Simulation summary

At the harmonic transition-state theory on RPBE//rev-vdW-DF2 level, SiHCl₃* → SiCl₃* + H* on Si-terminated IrSi(011) (b < a < c) with 19.1 Ir nm⁻² preadsorbed (supercell area of 1.57 nm²) (remark: the surface itself rearranges; it may split as it lands; may be too fast, as any rise to the separated fragments isn't counted; further bonds break past the saddle; the reactant is unbound in this method, so this means little) shows a log10 of the rate constant of the forward reaction in s⁻¹ at 200 °C of 9.5, a log10 of the rate constant of the forward reaction in s⁻¹ at 300 °C of 10.0 and a log10 of the rate constant of the forward reaction in s⁻¹ at 400 °C of 10.3. According to harmonic transition-state theory on optB88-vdW//rev-vdW-DF2, the reaction Al(CH3CH(CH2)CH3)3* + Ni(tmeda)Cl2* → Al(CH3CH(CH2)CH3)3Cl* + Ni(tmeda)Cl* on Al-terminated NiAl(100) (tmeda: tetramethylethylenediamine) (remark: the same calculation in rev-vdW-DF2 missed its lab check on barriers; only an estimate, as no saddle converged) has a base-10 logarithm of the per-site forward rate constant in s⁻¹ at 200 °C and unit coverages of 0.2, a base-10 logarithm of the per-site forward rate constant in s⁻¹ at 300 °C and unit coverages of 2.7, a base-10 logarithm of the per-site forward rate constant in s⁻¹ at 400 °C and unit coverages of 4.5 and a log10 of the backward rate constant in site⁻¹ s⁻¹ at 300 °C and unit coverages of 2.7. At the harmonic transition-state theory on RPBE//rev-vdW-DF2 level, the reaction PtCl2(CO)2* + Si* → PtCl(CO)2* + SiCl* on Si-terminated PtSi(011) (axes b < a < c) precovered with 15.8 Si per nm² (supercell area of 1.58 nm²) (remark: the surface itself rearranges; an adsorbed state may be short-lived; the search may have missed a lower arrangement of the layer; a lower path, on which other bonds change too, may exist; the barrier may be too low, as DFT didn't follow the whole path; DFT didn't follow the whole path; may be too fast, as any rise to the separated fragments isn't counted; further bonds break past the saddle) shows a base-10 logarithm of the per-site forward rate constant in s⁻¹ at 200 °C and unit coverages of 0.7, a base-10 logarithm of the per-site forward rate constant in s⁻¹ at 300 °C and unit coverages of 2.9 and a base-10 logarithm of the per-site forward rate constant in s⁻¹ at 400 °C and unit coverages of 4.4. At the harmonic transition-state theory on optB88-vdW//rev-vdW-DF2 level, MoO₂Cl₂(a) → MoO₂Cl(a) + Cl(a) on the Mo(321) surface with a preadsorbed boron density of 16.2 atoms/nm² (supercell area of 1.11 nm²) (remark: the same calculation in rev-vdW-DF2 missed its lab check on clean surfaces' barriers; it may split as it lands; the barrier may be far too high, as the path may not begin at the reactant's lowest pose; the search may have missed a lower arrangement of the layer; may be too fast, as any rise to the separated fragments isn't counted) shows a log10 of the rate constant of the forward reaction in s⁻¹ at 200 °C of 6.1, a log10 of the rate constant of the forward reaction in s⁻¹ at 300 °C of 7.3 and a log10 of the rate constant of the forward reaction in s⁻¹ at 400 °C of 8.1.